{"compound": "Co at the interface of a Σ7 (0001) twist bicrystal of hcp Ru", "system": "Ru-site substitution, solute areal density 0.75 nm⁻²", "method": "r2SCAN", "Bader charge of the Co solute [e]": 0.22}